Calculated properties

crystal & space group & method & remark & highest zone-center phonon [cm-1] \\
\hline
ScAsSb & P4/nmm & r2SCAN meta-GGA & without LO-TO splitting & 204 \\